Simulation summary

| Crystal | System | Functional | Remark | Result |
|---|---|---|---|---|
| a-InGaZnO4 model prepared by cooling at 270 K/ps | O atom (bonded to 1 In, 1 Ga and 2 Zn; 3.59 Å from the defect) at an O vacancy (charge +2; the missing O was bonded to 1 In and 2 Ga; nearest metals Ga at 2.1 Å, In at 2.2 Å, Ga at 2.4 Å, Zn at 3.0 Å and Ga at 3.0 Å) | LAK on r2SCAN geometries | such values missed their lab check; a learned potential made the glass; includes a lasting rearrangement of the glass | C_Q (e²qQ/h) of ¹⁷O -2.75 MHz |
| amorphous indium gallium zinc oxide with an atomic ratio of In:Ga:Zn = 2:2:1 | O atom (bonded to 1 In, 1 Ga and 1 Zn; 3.74 Å from the defect) at interstitial H (charge -1; as a hydroxyl; nearest metals Ga at 2.4 Å, In at 2.4 Å, Zn at 2.5 Å, Zn at 2.7 Å and In at 3.1 Å) | r²SCAN | such values missed their lab check; a learned potential made the glass; metals trap two of the electrons, and in HSE06 such forms are almost never as stable as charge +1; includes a lasting rearrangement of the glass | C_Q (e²qQ/h) of ¹⁷O 5.86 MHz; EFG asymmetry parameter η 0.45 |